## niobium nitride (space group P-6m2), vacancy-mediated Ni diffusion, Nb-site substitutional–vacancy pair, vacancy also on the Nb site
PBEsol on r²SCAN geometries results
remark: not checked against measurements; activation energies built on it missed their lab check
migration barrier (within the (001) plane): 2.75 eV
upper bound on the migration barrier (in all three dimensions): 3.56 eV
top of the highest hop in which the guest moves (above the lowest guest-vacancy pair): 1.49 eV

## amorphous GeSe2 network, one N2 molecule, at one supercell's bottleneck, with a closest N–Se contact of 3.01 Å and its centre 2.02 Å from the nearest atom of the empty host
transition-state theory on r²SCAN+rVV10 results
remark: not checked against measurements; a learned potential made the glass; uncertain by an order of magnitude or more; a real film may be far more permeable
log10 of the permeability in mol/(m s Pa) (that cell's, dilute gas, 25 °C): -26.4
log10 of the permeability in mol/(m s Pa) (that cell's, dilute gas, 200 °C): -22.0
log10 of the permeability in mol/(m s Pa) (that cell's, dilute gas, 400 °C): -19.6

## Mg-substituted m-phase Hf0.25Zr0.75O2 (P21/c) with a Mg cation fraction of 6.25% and a compensating O-vacancy fraction of 3.12%, zero stress, one Zr23Hf7Mg2O62 special quasirandom structure (SQS)
DFT-LDA results
remark: not checked against measurements
mean optical permittivity: 5.05

## loss of one O atom from adsorbed MoO2Br2 to the surface, forming MoOBr2* and O*, on Si-terminated Mo5Si3(110)
RPBE//rev-vdW-DF2 results
remark: this method puts whole depositions too far uphill
reaction energy (each species adsorbed separately): -1.03 eV

## first intermediate in the aqueous oxidation of the Si-Si bond of SiHF2-SiH3 (a cluster model of silicon) by ClO⁻, 3 further explicit waters, etchant at 1 mol/L, multistep oxidation; at this point: adduct
B3LYP-D4/C-PCM results
Si-Si distance (bond to the leaving group): 2.352 Å
Si-O distance (new bond): 1.894 Å
angle between the new bond and the bond to the leaving group: 91 degrees

## non-crystalline In-Ga oxide of metal composition In:Ga = 2:1, O atom (bonded to 3 In; 3.39 Å from the defect) at an O vacancy holding one H (charge -1; as H on metal; the missing O was bonded to 1 In and 2 Ga; nearest metals In at 1.5 Å, Ga at 2.1 Å, Ga at 2.1 Å, In at 3.2 Å and Ga at 3.4 Å)
DFT (r2SCAN) results
remark: such values missed their lab check; a learned potential made the glass; the structure isn't a minimum in HSE06; it may ionize in a larger cell; metals trap two of the electrons, and in HSE06 such forms are almost never as stable as charge +1
quadrupole coupling C_Q of ¹⁷O: 5.38 MHz
field-gradient asymmetry η: 0.30

## acetylacetonate loss Rh(acac)(CO)2* → Rh(CO)2* + acac* over Rh(211) carrying a preadsorbed Al layer of 5.6 per nm², 1.78 nm² cell, acac: acetylacetonate
harmonic transition-state theory on r²SCAN+rVV10//rev-vdW-DF2 results
remark: the same calculation in rev-vdW-DF2 missed its lab check on clean surfaces' barriers; the barrier may be too high, as the path starts above the reactants' lowest state; the slab's lower magnetic state isn't used; may be too fast, as any rise to the separated fragments isn't counted; further bonds break past the saddle
log10 of the reaction probability per collision from the gas (300 °C): 0.0

## bond-breaking step CH3CH2OH* → CH3CH2O* + hydrogen adatom on molybdenum (110) with a preadsorbed CH2CHCH2 density of 2.7 nm⁻², periodic surface cell of 1.12 square nanometres
optB88-vdW//rev-vdW-DF2 results
remark: the same calculation in rev-vdW-DF2 missed its lab check on clean surfaces' barriers
activation barrier from the adsorbed reactant: 0.25 eV
reverse activation barrier from the separately adsorbed products: 1.85 eV
energy of the transition state less that on the clean surface, both relative to the gas: 0.19 eV

## Ca on Ga's site with added H near the interface of Al2O3 on GaN(0001), 3.3 Å deep in GaN, interface 1, Ga-face (0001) GaN/Al2O3
HISS results
remark: one site in one model; its depth differs with its charge; not checked against measurements
binding energy (positive if bound) relative to a free H atom (charge 0 before and after): 4.08 eV
binding energy (positive if bound) relative to a free H atom (Fermi level at mid-gap of GaN): 3.16 eV
binding energy (positive if bound) relative to a free H atom (Fermi level at the CBM of GaN): 1.13 eV

## α-quartz SiO2 (space group P3221), C on Si's site next to interstitial F, net spin 0 μB at charge +1 and 1 μB at charge 0
DFT (r2SCAN) results
remark: the same atoms are lower as another defect; it has rearranged away from the named sites; from an extrapolated curve; such values missed their lab check
relaxation energy (charge +1, from the geometry of charge 0): 3.49 eV
relaxation energy (charge 0, from the geometry of charge +1): 14.78 eV

## zinc oxide, Cu-on-Zn substitution, charge state +1, 2 unpaired electrons, free-carrier scattering neglected, defect concentration 1 × 10²⁰ cm⁻³
PBEsol (partly with r²SCAN force constants) + T-matrix and Boltzmann transport results
remark: the same calculation in r2SCAN missed its lab check on dopants that give free carriers; the defect's scattering is probably a little low; leaves out scattering by the defect's spin or reorientation; the change in the bonds probably reaches beyond the atoms calculated; from a small supercell, whose images affect the defect strongly; the longest shear waves are probably too slow; sensitive to a small gap between the defect's levels
mean phonon-defect scattering rate from the force-constant change alone (0.5 THz): 0.053 ns⁻¹
mean phonon-defect scattering rate from the force-constant change alone (1 THz): 0.83 ns⁻¹

## the reaction TiCpCl3* → TiCl3* + (Cp)* on Si-terminated C54-TiSi2(111) precovered with 17.6 Ti per nm², 1.36 nm² cell
rev-vdW-DF2 results
remark: DFT didn't follow the whole path
Ti-C distance in the transition state (breaking bond): 2.21 Å
magnitude of the transition state's imaginary frequency (rigid slab): 69 cm-1
zero-point correction to the forward barrier: -0.11 eV

## gaseous Ge(NH2)(dmamp), name: amido(1-dimethylamino-2-methyl-2-propoxo)germanium
G0W0@ωB97X-D3(BJ)//ωB97X-D3(BJ) results
binding energy of occupied level 1 (counted from the highest, with levels of like energy grouped): 7.8 eV
binding energy of occupied level 2 (counted from the highest, with levels of like energy grouped): 9.2 eV
binding energy of occupied level 3 (counted from the highest, with levels of like energy grouped): 9.6 eV
binding energy of occupied level 4 (counted from the highest, with levels of like energy grouped): 10.1 eV
binding energy of occupied level 5 (counted from the highest, with levels of like energy grouped): 10.9 eV
binding energy of occupied level 6 (counted from the highest, with levels of like energy grouped): 12.3 eV

## InAl3P4 (space group P-43m), Ge on In's site, an ordered alloy
hybrid DFT (HSE06) results
remark: the host's gap may be too narrow; this method missed its lab check
transition level above valence band (+1/0): 2.15 eV
transition level below conduction band (+1/0): 0.26 eV

## HZO (space group Pc), Si-on-Hf substitution complexed with the O vacancy, at an O site coordinated by 2 Hf and 1 Zr (mean distance 2.11 Å), magnetic moment 0 μB in charge state +2 and 1 μB in charge state +1
DD-r²SCAN results
remark: one charge is never the lowest (negative U); such values missed their lab check
relaxation energy (charge +2, from the geometry of charge +1): 1.30 eV
Huang Rhys factor (charge +2, from the geometry of charge +1): 43
effective phonon energy (charge +2, along the +2/+1 configuration coordinate): 25 meV
relaxation energy (charge +1, from the geometry of charge +2): 1.23 eV
Huang Rhys factor (charge +1, from the geometry of charge +2): 40
effective phonon energy (charge +1, along the +2/+1 configuration coordinate): 26 meV

## the gas-phase abstraction SiH(N(CH3)2)3 + H → SiH(N(CH2)(CH3))(N(CH3)2)2 + H2
ωB97X-D3(BJ) results
reaction entropy at 298 K and 1 bar: 29.0 J/(mol K)
zero-point contribution to the reaction enthalpy: -9.1 kJ/mol